Computed values

formula & symmetry & system & method & remark & result \\
\hline
Mo$_3$Al & Pm$\bar{3}$n & randomly located molybdenum vacancy defects (V_Mo), defect-to-lattice-site ratio 12.0:100, corresponding to 16% of the molybdenum positions & GGA-PBEsol & - & closest Al···Al contact 3.72 angstrom; closest Al···Mo contact 2.57 angstrom; closest Mo···Mo contact 2.28 angstrom \\
Ni$_5$Al$_3$ & Cmmm & randomly located aluminum vacancy defects (V_Al), defect-to-lattice-site ratio 6.2:100, corresponding to 17% of the aluminum positions & GGA-PBEsol & - & closest Al···Al contact 2.67 angstrom; closest Al···Ni contact 2.29 angstrom; closest Ni···Ni contact 2.31 angstrom \\
IrAl & Pm$\bar{3}$m & atomic site-swapping disorder, LRO parameter 0.51, ordered = 1, random = 0 & GGA-PBEsol & the lattice partly rebuilt itself on relaxing; a cell changed shape, which a film might not allow; not fully relaxed & closest Al···Al contact 2.52 angstrom; closest Al···Ir contact 2.32 angstrom; closest Ir···Ir contact 2.57 angstrom \\